Computed values

Formula  System  Method  Remark  log10(k_rev/s⁻¹) with zero-point energy correction at 125 °C  log10(k_rev/s⁻¹) with zero-point energy correction at 400 °C
threefold-coordinated Ga with a dangling bond, bonded to two Sb and one O, near the interface of Al2O3 on the Ga-terminated GaSb(001) surface  0.2 Å into the GaSb from interface 1, the upper cation-terminated (001) face of GaSb against Al2O3, total charge 0, reaction: Ga• + H2 → Ga-H + H  r2SCAN+rVV10 + transition-state theory with a kT/h prefactor  one path at one site in one model; the released atom ends up bonded, not free; the products have a lower arrangement; not checked against measurements  4.2  8.0